Within SevenNet-l3i5 (machine-learned potential), monoclinic Ta6W in No. 12 ((010)-plane biaxial strain: +1.5%) is found to have an average volume per atom of 18.2 Å³ per atom. monoclinic Hg3SnTe3S in No. 8 was studied in PET-OMAD-S (machine-learned potential), where its average volume per atom equals 26.6 Å³ per atom. Within r2SCAN, tetragonal IrCo4Al5 in No. 123 is found to have an average volume per atom of 11.7 Å³ per atom. Within PET-OMat-S (machine-learned potential), rhombohedral RuCo3GeSi3 in No. 146 ((0001)-plane biaxial strain: -3%) is found to have an average volume per atom of 11.5 Å³ per atom.